First-principles data

hexagonal Hf6RuIn2 intermetallic [P-62m, hexagonal], neutral antisite Ru on the Hf sublattice (Ru(Hf)) (14-fold site), 27-atom cell, from the pure elements; r²SCAN+SOC (remark: doubtful: it includes the strain energy of another functional's geometry); E_form 0.54 eV